Calculated properties

NbO [Pm3̄m]
functional: DFT-PBEsol
wavenumber of the lowest-lying optical phonon at the Brillouin zone centre (negative if imaginary): 163.8 1/cm

Ag₂YCaGe₂ [P3̄m1]
functional: DFT-HSE06
wavenumber of the lowest-lying optical phonon at the Brillouin zone centre (negative if imaginary): -33.34 1/cm